HSE06 gives substitutional Zn on the Y site in bixbyite Y2O3 (charge -2, spin 1/2, on the Y site with 6 O at a mean 2.28 Å, about C1 symmetry, nucleus: Y with 6 O at 2.29 to 2.32 Å, 3.12 Å from the atom with the most spin) (remark: this charge is never the stable one; the isotropic part lacks core polarization) an yttrium-89 principal hyperfine coupling closest to zero of -24.7 MHz, an intermediate-magnitude principal component of A(⁸⁹Y) of -24.9 MHz and a ⁸⁹Y HFC principal value (largest in magnitude) of -29.4 MHz.

r2SCAN-D4/SMD//B3LYP-D4 gives hydrolysis of the Si–O bond in the SiGe cluster model SiH(GeH3)2-OH by H2O in aqueous solution (neat H₂O, associative path, 3 added explicit H₂O) (remark: this method missed its lab check; in ωB97M-V/SMD it lies below a neighboring minimum, so is no barrier from that side) a free energy of TS1 with respect to the isolated reactants at 25 °C (Si–O formation with 2 H transfers) of 67.9 kJ/mol and a relative Gibbs energy of TS2 at 25 °C (Si-O cleavage and 2 H transfers, separated reactants set to zero) of 68.2 kJ/mol.

r2SCAN-D4//ωB97X-D3(BJ) gives the gas-phase ligand exchange Ru(Me-amd)2(CO)2 + BCl3 → Ru(Me-amd)Cl(CO)2 + BCl2N(C(CH3)(NCH3))(CH3) (Me-amd: N,N'-dimethylacetamidinate) (remark: not checked against measurements) a H(TS) − ΣH(isolated starting reactants) at 298 K for step 2 of 2 on the singlet path of -25.2 kJ/mol.

RPBE + transition-state theory with a kT/h prefactor gives a Ge DB (Ge_2Si back-bonded) near SiO2/relaxed Si0.25Ge0.75(001) (0.5 Å into the Si0.25Ge0.75 from interface 2, total charge 0, reaction: Ge-H → bare Ge + H on a nearby anion) (remark: one path at one site in one model; the same calculation in HSE06 missed its lab check) a log10 of the zero-point-energy-corrected forward reaction frequency in Hz (s⁻¹) at 125 °C of -14.6, a log10 of the zero-point-energy-corrected forward reaction frequency in Hz (s⁻¹) at 400 °C of -3.1, a log10 of the backward rate constant in s⁻¹, including ZPE correction, at 125 °C of 9.2 and a log10 of the backward rate constant in s⁻¹, including ZPE correction, at 400 °C of 10.9.

PBEsol predicts that perovskite-type SrZrO3 co-doped on the Sr sublattice with 1 Bi and 1 Li per 8 formula units (most favorable arrangement found, cell and ions relaxed, space group Pm, pseudo-cubic axes with a ≤ b ≤ c, monodomain fixed-strain response at 0 K) (remark: the same calculation in r2SCAN+rVV10 missed its lab check; the cell is polar, so this may be a frozen ferroelectric's response) has a lowest principal static dielectric constant of 35.9, a median eigenvalue of the static permittivity tensor εs of 38.1 and a largest eigenvalue of the static dielectric tensor of 49.8.

r2SCAN+rVV10//rev-vdW-DF2 gives the reaction Ta(CH3)3Cl2* → Ta(CH2)(CH3)2Cl2* + H* on Al-terminated Al3Ta(110) precovered with 7.2 Cl per nm² (1.4 nm² cell) (remark: the same calculation in rev-vdW-DF2 missed its lab check on clean surfaces' barriers; the surface itself rearranges; the layer rearranges into a lower form than its reference; the layer has a lower arrangement that the search missed; counts from the reactant's rearranged layer; may include a further rebuilding of the surface; a lower path may have been missed) an energy barrier for the surface reaction from the adsorbed initial state of 1.78 eV.

r2SCAN+rVV10 gives a C atom (bonded to H and 2 C; one of 5 alike) of intact adsorbed SiPh(OMe)3 on bare Cu(111) surface (surface coverage 0.67 nm⁻²) a bonded C–H distance of 1.09 Å, an interatomic distance between bonded C atoms of 1.40 Å and a height along the surface normal, measured from the adsorbate-free slab's topmost heavy atom of 2.7 Å.

HSE06 on r2SCAN geometries predicts that an O atom (bonded to 1 In, 1 Ga and 1 Zn; 2.46 Å from the defect) at an O vacancy with one H 2.3 Å away (charge -1; as H on metal; the missing O was bonded to 2 In and 2 Zn; the metals nearest to the vacant site are Zn at 1.6 Å, In at 1.8 Å, Zn at 1.9 Å, In at 2.3 Å and Ga at 3.4 Å) in amorphous InGaZnO4 quenched at 270 K/ps (remark: such values missed their lab check; a learned potential made the glass; it may ionize in a larger cell; metals trap two of the electrons, and in HSE06 such forms are almost never as stable as charge +1; the sign means little, as η is near 1) has a ¹⁷O quadrupole coupling C_Q (eQV_zz/h) of 3.69 MHz.

RPBE predicts that nickel segregated at the Ru(0001)∥O-terminated α-quartz SiO2(0001) coincidence interface (solute coverage 1 atom per 0.82 nm², 13:4 coincidence cell, 13.9° rotation, SiO2 strained -0.9% and -0.9%) (remark: not checked against measurements; an idealized interface, with no sites tried inside the SiO2) has an E_seg,min (from a bulk Ru substitutional site, negative if bound) of 0.07 eV.

PBEsol on HSE06 geometries predicts that In on Sn's site next to In on Sn's site in rutile SnO2 (space group P42/mnm) (charge +1, spin 3/2, about C1 symmetry, nucleus: Sn with 6 O at 2.00 to 2.13 Å, 2.13 Å from the atom with the most spin) (remark: a lower, rearranged state exists; a state with opposed spins is lower; the ground state is unsure; not a gapped ground state in this method; the isotropic part lacks core polarization) has a Fermi contact term of the ¹¹⁹Sn hyperfine interaction of 67.0 MHz and an axial component b of the tin-119 hyperfine tensor (A∥ = A_iso + 2b) of 1.67 MHz.

optB88-vdW//rev-vdW-DF2 predicts that the decomposition of HCOOH* to COOH* + H* over Ru(10-15) in the presence of coadsorbed cyclopentadienyl (Cp) at 1.8 nm⁻² (1.69 nm² of surface per periodic cell) (remark: the same calculation in rev-vdW-DF2 missed its lab check on clean surfaces' barriers; any barrier to entering the layer is left out; no saddle, as the path falls straight to the products) has an apparent barrier along the proposed path, referenced to the gas-phase reactant of -1.15 eV.

DD-r2SCAN gives substitutional Au on the Zr site in m-ZrO2 (μ_tot(q = -1) = 0 μB, μ_tot(q = -2) = 1 μB) a (−1/−2) double acceptor level above the valence band of 3.61 eV and a (−1/−2) double acceptor level below the conduction band of 2.40 eV.